Q: What does HISS give for Ge on Ga's site with added H near the interface of Al2O3 on cation-terminated In0.5Ga0.5As(001) (3.6 Å from interface 1 into the In₀.₅Ga₀.₅As, whose upper (001) face is cation-terminated and abuts Al₂O₃) (remark: one site in one model; one charge is only metastable; the passivant doesn't stay bonded at the defect; includes a wider rearrangement of the stack; the same calculation in HSE06 missed its lab check)?
A: The transition level above valence band of In0.5Ga0.5As (+2/+1) is 1.11 eV.